DFT results

Formula  Space group  System  Functional  Mean atomic volume [Å3/atom]
LuLaMgSiO6  R3  -  r²SCAN+D4  10.6
BiInSnSe  P3m1  -  optB86b-vdW  33.2
In2S2Te  I41md  -  LDA  29.0
Zr2CuSn  P4/mmm  -  r²SCAN  19.6
SnPt2Rh  P4/mmm  -  r²SCAN+rVV10  15.7
MoCrNb  Imma  -  SevenNet-0 (machine-learned potential)  15.5
MgRbH2F  P4/mmm  uniaxially strained by +1.5% along [110]  PBEsol+D4  13.5
Rb2CsI3  P-3m1  -  PBEsol  50.9
Ca2Cu4SeO3  Cm  -  PBEsol  13.7
Au2PdNiSb8  I4/mmm  -  BEEF-vdW  25.7
SrAgIn  Imm2  -  PBEsol  26.5
Hf4NiSi  I422  -  SCAN  17.7